At the r²SCAN level, NbZr₂C₃ [P6₃/mmc, no. 194] shows an atomic volume of 12.4 Å³/atom.
At the phonons alone in r2SCAN, at 300 K level, Mo₂Nb [I4/mmm, no. 139] (spin-orbit: if heavy) shows a phonon contribution to the electrical resistivity at 300 K at the r2SCAN level, with any spin-orbit coupling (SOC) correction included of 4.50 uOhm cm and an electron λ_mfp(300 K) of 20.5 nm.
At the r2SCANh level, TaTiNdO₆ [Pna2₁, no. 33] shows an atomic volume of 12.2 Å³/atom.
At the r2SCAN+U, with HSE06's ε∞ level, FeKO₂ [Pna2₁, no. 33] shows an ε(0) of 7.9.
At the r²SCAN level, TaTiCaNaO₆ [Pc, no. 7] shows an atomic volume of 11.4 Å³/atom.
According to r²SCAN, the (110) face of Zn₂Au [I4/mmm, no. 139] has a work function Φ of 4.61 eV.
At the HSE06 level, BeB₂CN₄ [I-42m, no. 121] shows a calculated minimum direct band gap of 5.59 eV and a crystallographic density D_x of 3.47 g cm⁻³.
At the DD-RSH-CAM with spin-orbit coupling level, KBiTi2O6 [R3] shows a calculated smallest vertical gap relative to the band gap E_g, both from DD-RSH-CAM of 0.23 eV.
According to r²SCAN, the (010) surface of Ba2SrAl6Si2O16 [C2] (remark: may be polar) has a surface formation energy of 1.42 J/m^2.
At the r2SCAN+rVV10 level, the (107) face of Bi₂Nd₃O₂ [I4/mmm, no. 139] shows a surface formation energy of 0.89 J/m^2.
According to r²SCAN, ZrSc₂N₂ [P-3m1, no. 164] has a line resistivity at 8 nm linewidth and 300 K (square cross-section, r2SCAN) of 29.2 uOhm cm.
At the r2SCAN+U level, Tl2NiMnO6 [P21/c] shows an energy separation to the next conduction band at the CBM of 0.96 eV, a minimum splitting between the top two valence bands near the VBM of 0.00 eV, a m_h* along the lightest direction of 0.90 mₑ, an effective hole mass m_h* along the direction of largest mass of 9.72 mₑ, an abs(E_v↑ − E_v↓) of 0.50 eV and a splitting between the top two valence bands at the VBM of 0.18 eV.
At the r²SCAN level, OsRuReB₆ [Ama2, no. 40] shows a B_0 of 338 GPa.
At the r²SCAN level, the (110) face of Fe₄ThSb₁₂ [Im-3, no. 204] (non-spin-polarized) shows a VBM depth below vacuum of 4.78 eV.
At the r²SCAN level, NiLaSrH₅ [P2₁/m, no. 11] shows a calculated minimum direct band gap of 0.86 eV.
At the r2SCAN+rVV10 level, the (0001) face of Ge₃Te₂Se [P3m1, no. 156] (remark: may be polar) shows a surface formation energy of 0.38 J/m^2.
According to HSE06, MgAs₂ [P4₁2₁2, no. 92] has a calculated minimum direct band gap of 1.87 eV.
According to r²SCAN, LiMg6InS8 [Fm-3m] has an atomic volume of 17.8 Å³/atom.
According to r2SCAN0, Y3ScO6 [R-3] has an atomic volume of 13.9 Å³/atom.
According to r²SCAN, Li2Ca3Pr3Zn4 [P4/mmm] (remark: 4f moments left out; the magnetic order is undecided) has a net magnetization of 0.02 Bohr magnetons per atom.
At the r²SCAN level, BiCaNaN₂ [Pmmm, no. 47] shows an atomic volume of 23.8 Å³/atom.
According to phonons alone in r2SCAN, at 300 K, MoTiSi₄ [F222, no. 22] (spin-orbit: if heavy) has a ρ_ph(300 K) of 25.45 uOhm cm and an electronic mean free path ℓ at T = 300 K from r²SCAN, with any spin–orbit coupling correction included of 10.0 nm.
According to HSEsol, Ga₂MgSiAs₄ [I-42m, no. 121] has an electronic dielectric constant of 9.86, a min. optical phonon freq. (Γ point) of 80 cm⁻¹ and a highest Γ-point phonon frequency including LO–TO splitting of 413 cm⁻¹.
According to r2SCAN+rVV10, the (110) face of Ga₂Te₅ [I4/m, no. 87] has a VBM depth below vacuum of 5.17 eV.
According to r²SCAN, Pd₃Te₄ [Fd-3m, no. 227] has a crystallographic density D_x of 7.76 g cm⁻³, a signed distance to the hull of all other phases (positive above) of 22 meV/atom, a cohesive energy per atom of 3.39 eV atom⁻¹ and a Fermi-level density of states of 0.60 per eV per atom.
At the r2SCAN with independent particles and HSE06's gap, where absorption reaches 1 per μm level, In₃KSe₃ [Pnnm, no. 58] (remark: by direct transitions alone, 0.07 eV above the indirect gap) shows an optical absorption edge taken at α = 1 μm⁻¹ of 1.51 eV.
At the GGA-PBEsol level, Ca2MgB2N4 [I-42d] shows a net magnetization of 0.00 Bohr magnetons per atom.
At the isotropic Eliashberg theory in r2SCAN level, In₂ScS₄ [Imma, no. 74] (spin-orbit: if heavy) shows a superconducting critical temperature T_c from the isotropic Eliashberg equations of 10.1 K.
According to HSE06, Cu₂GeO₃ [C2/m, no. 12] (temperature: 300) has a c-axis κ_l at T = 300 K obtained by solving the BTE at the HSE06 level of 6.11 W/(m·K).
At the r²SCAN level, the (10-10) face of TlPd [P6₃/mmc, no. 194] shows a work function Φ of 3.79 eV.
According to Boltzmann equation in r2SCAN, delafossite CuLaO₂ (temperature: 300) has a mean κ_lat at T = 300 K obtained by solving the phonon Boltzmann equation with r2SCAN force constants of 14.98 W/(m·K), a smallest eigenvalue of the κ_L tensor at 300 K (r2SCAN-BTE) of 12.34 W/(m·K), a lattice thermal conductivity anisotropy ratio κ_max/κ_min at 300 K (BTE, r2SCAN) of 1.64, a r2SCAN Boltzmann-equation mean phonon linewidth relative to frequency at 300 K of 2.58 % and a proportion of κ_L due to wave-like phonon tunnelling at 300 K (Boltzmann equation, r2SCAN) of 0.99 %.
At the r²SCAN level, NiGe [Cmcm, no. 63] shows a net magnetization of 0.00 Bohr magnetons per atom.